tetragonal Mn3Co in I4/mmm by PBEsol (remark: doubtful; without LO-TO splitting) => top optical phonon 282 cm⁻¹
tetragonal LaFeCN in P4/nmm by PBEsol (remark: without LO-TO splitting) => top optical phonon 868 cm⁻¹
tetragonal Y2PdGe2 in P4/mbm by PET-MAD-S 1.6 (machine-learned potential) (remark: without LO-TO splitting) => top optical phonon 236 cm⁻¹
trigonal CsGeSbBr6 in P312 by PBEsol (remark: without LO-TO splitting) => top optical phonon 192 cm⁻¹
tetragonal YSc4N5 in I4/m by PBEsol (remark: without LO-TO splitting) => top optical phonon 566 cm⁻¹
monoclinic CaScAuTe3 in P21/m by PBEsol (remark: without LO-TO splitting) => top optical phonon 238 cm⁻¹
NiAgCu4 in P-3m1 by PBEsol (remark: without LO-TO splitting) => top optical phonon 281 cm⁻¹
monoclinic RbKSe5 in Cm by PBEsol (remark: without LO-TO splitting) => top optical phonon 242 cm⁻¹
tetragonal Mn2Zr2CGe2 in I4/mmm by PBEsol (remark: without LO-TO splitting) => top optical phonon 645 cm⁻¹
orthorhombic KLiCu2Cl4 in I222 by MACE-MPA-0+D3(BJ) (machine-learned potential) (remark: without LO-TO splitting) => top optical phonon 368 cm⁻¹
cubic IrNiCuAl in F-43m by PBEsol (remark: without LO-TO splitting) => top optical phonon 324 cm⁻¹
monoclinic Bi3SbTe6 in P21/m by PBEsol (remark: without LO-TO splitting) => top optical phonon 155 cm⁻¹
orthorhombic Hf3Zr6N in Cmc21 by PBEsol (remark: without LO-TO splitting) => top optical phonon 527 cm⁻¹
monoclinic Co4Ni8Cu in C2/m by EAM (force field) (remark: without LO-TO splitting) => top optical phonon 310 cm⁻¹
rhombohedral SrMnF6 in R-3m by PET-OMat-S (machine-learned potential) (remark: without LO-TO splitting) => top optical phonon 578 cm⁻¹
tetragonal ZrFeNiSi2 in I-4m2 by r2SCAN (remark: without LO-TO splitting) => top optical phonon 509 cm⁻¹
tetragonal VNi2Ga in P4/mmm by PET-OMat-S (machine-learned potential) (remark: without LO-TO splitting) => top optical phonon 266 cm⁻¹
monoclinic CdHgZnSe3 in Cm by PBEsol (remark: without LO-TO splitting) => top optical phonon 212 cm⁻¹
tetragonal Hf2TiSi2 in P4/mbm by PBEsol (remark: without LO-TO splitting) => top optical phonon 441 cm⁻¹
Ta5Nb2 in I4/mmm by SevenNet-l3i5 (machine-learned potential) (remark: without LO-TO splitting) => top optical phonon 180 cm⁻¹
orthorhombic Mg3PdAu in Cmcm by PET-OMat-S (machine-learned potential) (remark: without LO-TO splitting) => top optical phonon 283 cm⁻¹
orthorhombic Hf2MoPtSi2 in Pmn21 by PBEsol (remark: without LO-TO splitting) => top optical phonon 427 cm⁻¹
tetragonal IrNiO4 in I41md by r2SCAN (remark: doubtful; without LO-TO splitting) => top optical phonon 783 cm⁻¹
ScNbB3 in Cmcm by PBEsol (remark: without LO-TO splitting) => top optical phonon 794 cm⁻¹